At the rev-vdW-DF2 level, a vertical stack of monolayer WS2 (top) and polar monolayer CuInP2Se6 (bottom) (2×2 on 1×1 supercell, polar layer strained to match, polarization pointing away from WS2, which sits on the Cu-free side) (remark: not checked against measurements) shows an energy of the valence band top measured from the vacuum level above of -5.816 eV and an EC − E_vac,top of -4.798 eV.
According to rev-vdW-DF2, the reaction 3/4 WSi2(s) + WOCl4(g) → 1/2 SiO2(s) + 7/4 W(s) + SiCl4(g) (remark: this method missed its lab check, putting depositions too far uphill) has an electronic reaction energy ΔEr of -2.84 eV, a Gibbs free energy of reaction at 200 °C and 1 bar partial pressure of each gas of -2.66 eV, a Gibbs free energy of reaction at 300 °C and 1 bar partial pressure of each gas of -2.63 eV and a Gibbs free energy of reaction at 400 °C and 1 bar partial pressure of each gas of -2.59 eV.
According to ωB97M-V/SMD//B3LYP-D4, HF/HCl-induced Si–O scission in Si(OSiH3)2(OH)-OSiH3 (a cluster mimicking SiO2) in aqueous medium (reactants plus 3 explicit H2O, preformed etchant complex conc. 1 M, associative mechanism) (remark: this method missed its lab check) has a gas-phase electronic contribution to ΔG‡ at 25 °C of -23.7 kJ/mol, a solvation part of ΔG_act (continuum model, T = 25 °C) of 15.1 kJ/mol, a zero-point correction to the Gibbs free energy barrier at 25 °C of 11.4 kJ/mol, a thermal enthalpy component of the free energy barrier at 25 °C of -1.9 kJ/mol and a contribution of the entropy of activation to ΔG‡ at 25 °C (−TΔS‡) of 61.8 kJ/mol.
According to HISS, the N-for-O substitution in amorphous In-Ga oxide with 1 In to every 1 Ga (site: O, original coordination: 2 Ga (1.90, 1.92 Å) + 1 In (2.24 Å), Fermi level: CBM, reference states: ½N2 and ½O2) (remark: a learned potential made the glass; not checked against measurements, and a related check on crystals missed; one site in one model; may include the glass's own relaxation; includes a lasting rearrangement of the glass) has an energy of formation for charge state +1 of 5.26 eV.
At the harmonic transition-state theory on rev-vdW-DF2 level, RuH* + * → Ru* + H* on Ru(0001), with * a surface site (remark: this method missed its lab check on barriers) shows a log10(kf/s⁻¹) at 200 °C of 12.0, a log10(kf/s⁻¹) at 300 °C of 12.2, a log10(kf/s⁻¹) at 400 °C of 12.4 and a common logarithm of the rate constant of the back reaction in s⁻¹ per site, at 300 °C and unit coverages of 10.2.
At the r2SCAN meta-GGA level, the Si_In–P_In pair in zinc-blende indium phosphide (charge +1, Cs symmetry, local vibrational mode: the highest of 10 found about its light atoms, mainly a stretch of P-Si) (remark: the defect has a further local mode, which wasn't calculated; further local modes may be missing) shows a ²⁸Si→³⁰Si isotope shift of the harmonic frequency for the defect's Si atom of -9.0 cm^-1.
At the r²SCAN (VASP) level, Zr_Au at the ISF on the (111) plane in cubic gold in Fm-3m (remark: not checked against measurements) shows a ΔE_seg (site adjacent to the fault plane, nearest position, negative = segregation favored) of 0.039 eV and a minimum segregation energy among sites near the fault, negative if attractive of 0.003 eV.
At the transition-state theory on RPBE with rev-vdW-DF2's prefactor level, Ni/TiN(111) (Ti-terminated, clean), single adatom (remark: the same calculation in r2SCAN+rVV10 missed its lab check on barriers; the program warned about an electronic state; the slab's magnetism may be an artefact) shows a single-path hopping rate in the most favorable direction at 25 °C of 1.1e+10 s⁻¹ and a single-path hopping rate in the most favorable direction at 100 °C of 3.2e+10 s⁻¹.